DFT results

r²SCAN gives ordered Mg0.25Cd0.5Hg0.25Se (space group P3m1, #156) a volume of 28.4 Å³/atom. PET-MAD-S 1.6 (machine-learned potential) gives PbHgS2 (space group P4/mmm) a formation energy of -0.36 eV/atom.